Calculated properties

compound, symmetry, measured, method, result
AsBiCr2O6, R3, -, r2SCAN+U, volumetric mass density 5.69 g/cc
GeK4Se4, P-43m, "GeK4Se4 (cubic): density 3.155 g/cm³ (203 K, X-ray density)", HSEsol, computed Eg^dir 2.49 eV; volumetric mass density 3.15 g/cc; decomposition energy ΔEd (compound minus competing phases) 99 meV per atom
ScGaS2, R-3m, -, r2SCAN meta-GGA, magnetic moment 0.00 μB per atom
BaGe2Li2, I4/mmm, -, r2SCAN meta-GGA, volumetric mass density 4.24 g/cc; decomposition energy ΔEd (compound minus competing phases) 49 meV per atom; cohesive energy of the solid 3.09 eV atom⁻¹; N(EF) 0.51 per eV per atom
GeAs, P3m1, -, r2SCAN+D4, E_f 0.12 eV atom⁻¹
AsCl6, C2/m, -, r2SCAN+D4, V/N 29.5 A^3/atom
ZnNi3CoO4(PO4), Cm, -, r2SCAN meta-GGA, largest atomic magnetic moment 2.63 μB; μ0M 0.17 T; min(E_non-FM) − EFM -169 meV per magnetic atom
BaPdSbF, P4/nmm, -, r2SCAN meta-GGA, magnetic moment 0.00 μB per atom
Br2OV2, I4/mmm, -, r2SCAN+U, computed band gap Eg 1.51 eV
As4GaLiMn4, I-42m, -, r2SCAN+rVV10, volumetric mass density 4.85 g/cc; decomposition energy ΔEd (compound minus competing phases) 94 meV per atom; cohesive energy of the solid 3.49 eV atom⁻¹
Br5Eu4P, C2/m, -, r2SCAN+rVV10, computed band gap Eg 0.00 eV
Be2ReO5F, P-1, -, r2SCAN+rVV10, volumetric mass density 4.55 g/cc; decomposition energy ΔEd (compound minus competing phases) 45 meV per atom; cohesive energy of the solid 5.81 eV atom⁻¹
BaH6Pt3, P6/mmm, -, r2SCAN meta-GGA, magnetic moment 0.00 μB per atom
Ag2Hg3S4, I222, -, r2SCAN meta-GGA, V/N 25.6 A^3/atom
Fe2S3, Imm2, -, r2SCAN meta-GGA, min(E_non-FM) − EFM -583 meV per magnetic atom
AuAsTe, Pca21, -, r2SCAN+D4, E_f -0.04 eV atom⁻¹
AgBiBr2Se, Cmc21, -, HSE06+D3, computed Eg^dir 1.41 eV; computed E_gap with SO coupling 1.02 eV; volumetric mass density 7.05 g/cc; decomposition energy ΔEd (compound minus competing phases) 0 meV per atom
AlLi3S3, P1, -, r2SCAN+rVV10, computed Eg^dir 4.63 eV
RaSbI, Pnma, -, vdW-DF3-opt2, V/N 40.1 A^3/atom
CdSc2O4, Fd-3m, -, DFT (PBE), V/N 13.3 A^3/atom
K3AuSn4, Pmmn, -, r2SCAN meta-GGA, volumetric mass density 4.51 g/cc; decomposition energy ΔEd (compound minus competing phases) -42 meV per atom; cohesive energy of the solid 2.76 eV atom⁻¹
Nb3Sn2Ti3, R32, -, DFT (PBE), volumetric mass density 7.43 g/cc; decomposition energy ΔEd (compound minus competing phases) 0 meV per atom; cohesive energy of the solid 5.63 eV atom⁻¹; N(EF) 1.63 per eV per atom
HgLi2S2, P-4m2, -, HSE06 hybrid DFT, computed band gap Eg 1.96 eV
CLi4O4, Cmcm, -, r2SCAN meta-GGA, magnetic moment 0.00 μB per atom
K2FeO(PO4), P21, -, r2SCAN+U, magnetic moment 0.00 μB per atom
FeSbO3, R-3, -, r2SCAN+rVV10, volumetric mass density 5.03 g/cc; decomposition energy ΔEd (compound minus competing phases) 67 meV per atom; cohesive energy of the solid 4.78 eV atom⁻¹
F12Na2Sr3V2, C2/m, -, r2SCAN+U, V/N 15.4 A^3/atom
AgF6KNi2, Fm-3m, -, r2SCAN+U, volumetric mass density 5.00 g/cc; decomposition energy ΔEd (compound minus competing phases) 15 meV per atom
Ac2MnO6V, R-3, -, r2SCAN+rVV10, largest atomic magnetic moment 3.94 μB; μ0M 0.55 T; min(E_non-FM) − EFM 4.2 meV per magnetic atom
Co2Ga2U, I4/mmm, -, r2SCAN meta-GGA, magnetic moment 0.28 μB per atom
K2NiCl6, R-3m, -, HSE06 hybrid DFT, computed band gap Eg 1.67 eV
B8W3, Fmmm, -, r2SCAN meta-GGA, bulk modulus K 312 GPa